crystal	space group	system	theory	remark	result
Li2TeCl6	P-31m	+1.5% uniaxial strain along [1-100]	r2SCAN+D3(BJ)	-	energy relative to the unstrained cell 0.616 meV/atom; uniaxial stress, positive in tension 0.614 GPa
Ba2CaN2	I4/mmm	-	PBEsol	-	calculated band gap 0.00 eV
Hf3Br2Cl4	P3m1	-1.5% biaxial strain in the (0001) plane	r2SCAN+D3(BJ)	-	hole mass (harmonic mean over directions) 0.559 m_e; energy relative to the unstrained cell 6.268 meV/atom; mean in-plane stress, positive in tension -2.903 GPa
K2NiF4-type La2NiO4	-	+4.5% uniaxial strain along [001], other dimensions held	LDA+U	not the ground state	magnetic moment 0.29 μB per atom
ScPt2Ag	P4/mmm	-	PBEsol	-	density of states within about 0.2 eV of the Fermi level 0.168 states/eV per atom; mean Fermi velocity 5.113 10⁵ m/s; shear modulus (Hill average) 78.86 GPa; Young's modulus (Hill average) 207.1 GPa; elastic constant C11 256.2 GPa; elastic constant C12 144.3 GPa
Sr3AsClBr2	P4/mmm	-	LC-ωPBE	-	calculated band gap 7.10 eV
IrSe2	Pa-3	-	r²SCAN	-	Poisson's ratio (Hill average) 0.298; longitudinal speed of sound in a polycrystal 4.774 km/s; transverse speed of sound in a polycrystal 2.562 km/s; elastic Debye temperature 322.2 K
SnGe11	C222	-1% biaxial strain in the (010) plane	HSE06	-	calculated band gap 0.50 eV